First-principles data

1. La₄SiSbS₂ in P2/m, #10: r²SCAN+rVV10 unscreened Drude ħω_p 3.15 eV, minimum unscreened plasma energy over polarizations 3.06 eV, lowest plasmon energy 11.49 eV, fraction of incident sunlight absorbed by an opaque specimen 65 %, light transmittance τv of a 10 nm layer 50 %, hyperbolic bandwidth 0.00 eV
2. Ni₈Zr in I4/mmm, #139: r²SCAN local magnetic moment on Zr -0.12 μB
3. VSnTlI₆ in P312, #149: r²SCAN+U+rVV10 conduction-band effective mass 4.40 m_e
4. Ti₃La₂O₉ in P2₁, #4: r²SCAN atomic volume 14.1 Å³ per atom
5. YMgAuGa in F-43m, 197Au Mössbauer spectrum: r²SCAN Au quadrupole splitting 0.00 mm/s
6. RuIrF6 in R-3: r²SCAN shifted to the HSE06 gap n(E ⊥ c) at 589 nm 2.31, index of refraction for c-polarized light (589 nm) 2.39
7. Sn₆Ir₄Mg in I4̄2m, #121: r²SCAN C11 230 GPa, C12 79.6 GPa, C13 85.2 GPa, C33 245 GPa, C44 67.3 GPa, C66 40.1 GPa
8. AuNi₃Si₆ in R3̄m, #166: r²SCAN product of resistivity and electron mean free path along the least favourable axis 62.3 ×10⁻¹⁶ Ω m²
9. LiCm2HO3 in Immm: r²SCAN abs(ms) on Cm (SOC) 6.19 μB
10. Sr5Mn3O12F in P63/m: r²SCAN+U shifted to the HSE06 gap n(E ⊥ c) at 589 nm 1.96, index of refraction for c-polarized light (589 nm) 1.95
11. In₃Cu₂La in P6/mmm, #191: r²SCAN C11 123 GPa, C12 53.1 GPa, C13 51.9 GPa, C33 140 GPa, C44 47.0 GPa
12. AgMn(SeO4)2 in P-1: HSE computed direct gap Eg^dir 3.04 eV
13. In₃Au₄Sb₃ in P3m1, #156: r²SCAN C11 97.6 GPa, C12 70.5 GPa, C13 63.0 GPa, C33 118 GPa, C44 9.3 GPa, C14 -5.4 GPa
14. FeSbO2At in P21/m: r²SCAN+rVV10 net magnetization 0.00 μB/atom
15. Pt₃RuNi₄ in C2/m, #12: r²SCAN net magnetization 0.78 μB/atom
16. GaZn₂Zr₂ in P4/mbm, #127: r²SCAN CIE 1976 lightness 78, CIE 1976 a* coordinate -3, b* (CIELAB color) 3, CIELAB chroma C* 4
17. Ga₂InAgCl₈ in P3̄, #147: r²SCAN+rVV10 DOS effective mass md* of the conduction band 0.65 m_e, 300 K effective density of conduction-band states NC 1.3e+19 cm^-3, gap to the next-higher conduction band 0.68 eV, effective mass of holes 7.0 m_e, density-of-states mass md* for holes 11 m_e, effective density of states at the valence band edge at room temperature 9e+20 cm^-3
18. PtFe₂Ti in P4/mmm, #123: r²SCAN magnitude of the Ti spin magnetic moment with spin-orbit coupling 0.91 μB, magnitude of the Fe spin magnetic moment with spin-orbit coupling 2.60 μB, total spin magnetic moment with spin-orbit coupling 3.85 μB per formula unit
19. Ga₆YCa₅ in Immm, #71: r²SCAN plasma energy ħω_p 4.65 eV, root mean square (RMS) electron velocity on the Fermi surface 6.65 ×10⁵ m/s, figure of merit ρ0λ 16.1 ×10⁻¹⁶ Ω m², min. plasma freq. 4.25 eV, maximum Drude plasma frequency 5.00 eV, best-axis ρλ 14.7 ×10⁻¹⁶ Ω m²
20. CCdTS in Pmn2₁, #31: r²SCAN energy separation ΔE to the next valence band 0.00 eV
21. Pa2Pt4BeSi3 in P-4m2: r²SCAN atomic volume 16.8 Å³ per atom
22. V2CrIrN in P4/mmm: r²SCAN formation energy from the elements -0.68 eV/atom
23. Ga₂TaZr in Pnma, #62: r²SCAN spectral reflectance R(λ) at 450 nm 46 %, spectral reflectance R(λ) at 550 nm 49 %, spectral reflectance R(λ) at 633 nm 53 %, spectral reflectance R(λ) at 650 nm 53 %
24. DyRu2Zn20 in Fd-3m: r²SCAN Dy 5d electron count per atom (filled states) 3.5, Dy 5d-band center vs. EF (occupied states) -1.82 eV, Ru 4d electron count per atom (filled states) 8.1, Ru 4d-band center vs. EF (occupied states) -2.23 eV, Zn 3d electron count per atom (filled states) 10, Zn 3d-band center vs. EF (occupied states) -7.34 eV